Calculated properties

When an H atom (neighbours Ga at 1.54 Å (which has 3 O); nearest O at 2.52 and 2.63 Å) at an O vacancy with one H 4.3 Å away (charge 0; as H on metal; the missing O was bonded to 3 Ga; the metals nearest to the vacant site are Ga at 1.7 Å, Zn at 2.0 Å, In at 2.1 Å, Ga at 3.1 Å and Zn at 3.4 Å) in amorphous In-Ga-Zn oxide (In:Ga:Zn = 1:4:1) is calculated with r²SCAN (remark: not checked against measurements; a learned potential made the glass; this form is never the stable one in HSE06), the ¹H isotropic hyperfine coupling constant is 3.0 MHz, the A_min(¹H) (hyperfine principal value of smallest magnitude) is 2.3 MHz, the principal hyperfine parameter A_ii of ¹H (second largest in magnitude) is 2.3 MHz and the principal ¹H hyperfine coupling constant of greatest magnitude is 4.4 MHz. We ran HSE06 on r²SCAN geometries on an H atom (neighbours Zn at 1.65 Å (which has 3 O), Ga at 1.77 Å (4 O); nearest O at 2.52 and 2.54 Å) at an O vacancy with one H 3.5 Å away (charge 0; as H on metal; the missing O was bonded to 1 Ga and 3 Zn; the metals nearest to the vacant site are Zn at 1.6 Å, Zn at 2.0 Å, Zn at 2.0 Å, Zn at 2.2 Å and Zn at 3.2 Å) in amorphous phase of In-Ga-Zn-O with 2:1:3 cation stoichiometry (remark: not checked against measurements; a learned potential made the glass; this form is never the stable one in HSE06) and found that its ¹H isotropic hyperfine coupling constant is 2.3 MHz, its A_min(¹H) (hyperfine principal value of smallest magnitude) is 1.3 MHz, its principal hyperfine parameter A_ii of ¹H (second largest in magnitude) is 1.4 MHz and its principal ¹H hyperfine coupling constant of greatest magnitude is 4.1 MHz. We ran LAK on r²SCAN geometries on an H atom (neighbours Ga at 1.54 Å (which has 3 O); nearest O at 2.26 and 2.53 Å) at an O vacancy with one H 3.9 Å away (charge 0; as H on metal; the missing O was bonded to 1 In and 2 Ga; the metals nearest to the vacant site are Ga at 1.4 Å, In at 2.2 Å, In at 2.5 Å, In at 2.6 Å and In at 3.6 Å) in amorphous InGaO_x (In/Ga = 3/1) (remark: not checked against measurements; a learned potential made the glass; this form is never the stable one in HSE06) and found that its ¹H isotropic hyperfine coupling constant is 15.1 MHz, its A_min(¹H) (hyperfine principal value of smallest magnitude) is 13.6 MHz, its principal hyperfine parameter A_ii of ¹H (second largest in magnitude) is 14.6 MHz and its principal ¹H hyperfine coupling constant of greatest magnitude is 17.3 MHz. We ran r²SCAN on an H atom (neighbours Ga at 1.56 Å (which has 3 O); nearest O at 2.81 and 2.85 Å) at an O vacancy holding one H (charge 0; as H on metal; the missing O was bonded to 2 In and 1 Ga; nearest metals In at 2.1 Å, Ga at 2.2 Å, In at 2.4 Å, Zn at 3.8 Å and In at 3.9 Å) in amorphous In-Ga-Zn oxide (In:Ga:Zn = 10:1:1) (remark: not checked against measurements; a learned potential made the glass; it may ionize in a larger cell; this form is never the stable one in HSE06) and found that its ¹H isotropic hyperfine coupling constant is 56.6 MHz, its A_min(¹H) (hyperfine principal value of smallest magnitude) is 53.1 MHz, its principal hyperfine parameter A_ii of ¹H (second largest in magnitude) is 54.3 MHz and its principal ¹H hyperfine coupling constant of greatest magnitude is 62.2 MHz. When an H atom (neighbours Ga at 1.79 Å (which has 5 O), In at 1.97 Å (5 O); nearest O at 2.45 and 2.56 Å) at an O vacancy with one H 3.7 Å away (charge 0; as H on metal; the missing O was bonded to 2 In and 1 Ga; the metals nearest to the vacant site are In at 2.0 Å, Zn at 2.2 Å, Zn at 2.6 Å, Zn at 2.7 Å and Ga at 2.9 Å) in a-InGaZnO4 model prepared by cooling at 270 K/ps is calculated with r²SCAN (remark: not checked against measurements; a learned potential made the glass; it may ionize in a larger cell), the ¹H isotropic hyperfine coupling constant is 32 MHz, the A_min(¹H) (hyperfine principal value of smallest magnitude) is 30.2 MHz, the principal hyperfine parameter A_ii of ¹H (second largest in magnitude) is 31.3 MHz and the principal ¹H hyperfine coupling constant of greatest magnitude is 34.3 MHz.